- aqueous cleavage of the Si-O bond of Si(OH)2-O in the ring Si(OH)2O(SiH2O)4 (a cluster model of SiO2) by water (helped by H3PO4), plus 3 explicit H2O, etchant conc. 1 M, proceeding associatively: ωB97M-V/C-PCM//B3LYP-D4 (remark: this method missed its lab check; the change with temperature is unreliable) log10 of the Eyring rate per bond in s⁻¹ (80 °C, 1 mol/L of etchant) -3.7, log10 of the Eyring rate per bond in s⁻¹ (160 °C, 1 mol/L of etchant) -2.8
- amorphous In-Ga-Zn oxide (In:Ga:Zn = 3:1:2), O atom (bonded to 2 In and 1 Ga; 3.39 Å from the defect) at an O vacancy (charge +2; the missing O was bonded to 1 In and 3 Zn; nearest metals Zn at 2.2 Å, In at 2.3 Å, Zn at 2.5 Å, Zn at 2.5 Å and Zn at 3.4 Å): HSE06 on r2SCAN geometries (remark: such values missed their lab check; a learned potential made the glass) quadrupole coupling C_Q of ¹⁷O 5.35 MHz
- tungsten (W) (Im-3m), substitutional I atom: PBEsol + defect scattering theory (remark: spin-orbit coupling would change it) residual resistivity in the dilute limit 8.49 μΩ cm per at.%
- SF$_4$Cl⁺ formation from gas-phase SF$_5$Cl (e⁻ + SF$_5$Cl → SF$_4$Cl⁺ + F + 2e⁻): ωB97M-V//ωB97X-D3(BJ) (remark: not checked against measurements) thermochemical threshold energy at 0 K 13.21 eV
- noncentrosymmetric orthorhombic Pca2₁ polymorph of ZrO$_2$, coherent with the (111) plane of the polar phase at +3% biaxial strain, in its own most stable orientation: r2SCAN+rVV10 effective coordination number of Zr 6.5, mean bond length of Zr 2.153 Å, effective coordination number of O 3.3, mean bond length of O 2.154 Å
- gaseous SnHCl2, name: dichlorohydridotin: PBE0-D3(BJ)//ωB97X-D3(BJ) (remark: not checked against measurements) vertical ionization energy 9.18 eV, adiabatic ionization energy 8.24 eV, vertical electron affinity 2.45 eV, adiabatic electron affinity 3.16 eV, anion vertical detachment energy 3.58 eV
- β-Ga2O3 (C2/m), F on O's site next to a vacancy of Ga, charge 0, spin 1, on the Ga site with 4 O at a mean 1.84 Å and the O site with 3 Ga at a mean 1.91 Å, about C1 symmetry, nucleus: Ga with 4 O at 1.83 to 1.86 Å, 6.23 Å from the atom with the most spin: PBEsol on HSE06 geometries quadrupole coupling eQVzz/h of ⁶⁹Ga -20.0 MHz, net spin on the atom (in its Voronoi cell) -0.002 electrons
- Σ43 (556)[1-10] symmetric tilt grain boundary in bcc Ta: r2SCAN (remark: not checked against measurements) work of cleaving the perfect crystal on the boundary's planes 5.94 J/m²
- the aqueous cleavage of the Si-Cl bond of Si(OSiH3)(OH)2-Cl (a cluster model of SiO2 with leftover Cl) by HF2⁻, 3 further explicit waters, etchant at 1 mol/L, associative path: ωB97M-V/SMD//B3LYP-D4 (remark: this method missed its lab check; the change with temperature is unreliable) Gibbs energy barrier at 80 °C (largest rise from the reactants or any minimum reached first) 36.0 kJ/mol, log10 of the Eyring rate per bond in s⁻¹ (80 °C, 1 mol/L of etchant) 7.5
- Si(100)-(2×1):NH$_2$,H with one NH$_2$ and one H per dimer and the NH$_2$ groups aligned along one side of the row, reaction N-H* + Hf(NEtMe)4 → N-Hf(NEtMe)3* + HNEtMe (first ligand exchange), 1.18 nm² slab cell: r2SCAN+rVV10 (remark: this method missed its lab check on barriers) overall barrier (largest rise from any state to a later one, desorption included) 0.44 eV
- InGaZnO4 (P2/m), Sn on Ga's site, Ga and Zn ordered in rows, charge +1: r2SCAN Bader charge of O (mean over 4 atoms 2.0 Å from the defect's centre) -1.29 e, Bader charge of O (one atom 2.1 Å from the defect's centre) -1.30 e, Bader charge of Ga (one atom 3.2 Å from the defect's centre) 1.92 e, Bader charge of Zn (mean over 2 atoms 3.2 Å from the defect's centre) 1.33 e, Bader charge of Ga (mean over 2 atoms 3.4 Å from the defect's centre) 1.93 e, Bader charge of Zn (mean over 4 atoms 3.4 Å from the defect's centre) 1.33 e
- WSi2 (I4/mmm), cleavage on the (103) plane, C11b structure: r2SCAN (remark: this method missed its lab check; leaves out plastic flow and lattice trapping) Griffith mode-I fracture toughness 1.63 MPa m^0.5